rev-vdW-DF2//r²SCAN+rVV10 gives HfF4 on the hydroxylated (-111) facet of monoclinic-phase ZrO2 bearing 4.5 bridging OH nm⁻² (molecular adsorption, coverage 0.75 nm⁻²) (remark: not checked against measurements; a bond of the surface opens) an adsorption energy (negative if bound) of -3.16 eV.